DFT results

crystal & symmetry & functional & result \\
\hline
Mo₆Mn₆P₇ & P6̄ & r²SCAN & net spin moment 0.00 μB per atom \\
PaHCl₆ & P1̄ & HSE06 & computed band-gap energy 4.10 eV \\
Pd₂Pt₇ & P3̄1m & HSE06 & computed band-gap energy 0.00 eV \\
K4VP2S9 & Pna21 & r2SCAN+rVV10 & electron m* (∥ b) 6.0 m0 \\
YAg₂ & Imma & r²SCAN & imaginary part of the dielectric constant due to interband transitions at 3 eV 5.9; imaginary part of the dielectric constant due to interband transitions at 5 eV 5.9 \\
Rh₅Ir & Amm2 & r²SCAN & bandwidth of hyperbolic dispersion 0.00 eV; average imaginary part of the interband relative permittivity (800–2500 nm) 75 \\
Ir(SH)S & R3m & HSE06 & computed band-gap energy 2.47 eV \\
Ra2MgUO6 & Fm-3m & r²SCAN & cell volume per atom 15.4 Å3/atom \\